DFT results

## CaAu₂GaAl [P4/nmm], (100) slab, slab thickness = 6.5 Å
HSE06 results
calculated band-gap energy: 0.0 eV

## IrPt4Pd3 [I4/mmm], (100) surface, 5.8 Å film
HSE06 results
calculated band-gap energy: 0.0 eV

## Ni6TiSi3Ge [Amm2]
HSEsol results
calculated band-gap energy: 0.0 eV

## CdZn4Te5 [Cm]
HSE06 results
calculated band-gap energy: 2.0 eV